Simulation summary

Calculations on GdAuSn (Pnma) with r²SCAN yield a ΔEf of -0.83 eV atom⁻¹. Calculations on YCo3NiCu (P-6m2) with r²SCAN yield a ΔEf of -0.11 eV atom⁻¹. With r2SCAN+U, we obtain for Li4Co7O14 (C2/m) a ΔEf of -1.41 eV atom⁻¹. Calculations on FeCl2 (ferrous chloride) (I-42d) with r2SCAN+U yield a ΔEf of -1.14 eV atom⁻¹. When FeCl2 (R-3m) is measured, the formation enthalpy is -341.79 kJ/mol (298.15 K). Calculations on KCoO2 (P212121) with r2SCAN+U yield a ΔEf of -1.40 eV atom⁻¹. With r²SCAN, we obtain for CoNbTe2 (Cmce) a ΔEf of -0.37 eV atom⁻¹. With r²SCAN, we obtain for NaTcSi2O6 (C2/c) a ΔEf of -2.45 eV atom⁻¹. With r²SCAN, we obtain for K2Ti(BO3)2 (R-3m) a ΔEf of -2.72 eV atom⁻¹. With r²SCAN, we obtain for BiZnO2Cl (P4mm) a ΔEf of -1.47 eV atom⁻¹. With r²SCAN, we obtain for RbZnIn2P3 (Ama2) a ΔEf of -0.43 eV atom⁻¹. With r2SCAN+rVV10, we obtain for Hf2PS2 (R-3m) a ΔEf of -1.63 eV atom⁻¹. Calculations on Zr3N4 (zirconium(IV) nitride) (C2/m) with GGA-PBE yield a ΔEf of -1.50 eV atom⁻¹.